Simulation summary

Calculations on the reaction Si(nPr)Cl3 → SiC3H7Cl2* + Cl* (Si(nPr)Cl3 = trichloro(propyl)silane) on pristine Cu(111) (lateral cell area: 0.88 nm²) with optB88-vdW//r²SCAN+rVV10 (remark: r2SCAN+rVV10 missed its lab check on barriers) yield an activation energy from the adsorbed state of 1.06 eV and a ΔETS (vs. separated reactants) of 0.31 eV.